| Crystal | Case | Method | Stretched Ru-F bond length in the TS geometry (bond breaking) [Å] | TS imaginary mode frequency with a frozen slab (absolute value) [1/cm] | net Bader charge on the adsorbate in the activated complex [e] | ZPE difference between transition state and initial state [eV] |
|---|---|---|---|---|---|---|
| loss of one F atom from adsorbed RuOF₄ to the Ru(0001) surface, leaving RuOF₃* and F*, at a CO precoverage of 7.9 per nm² | surface cell area 1.02 nm² | rev-vdW-DF2 | 2.48 | 108 | -1.72 | -0.03 |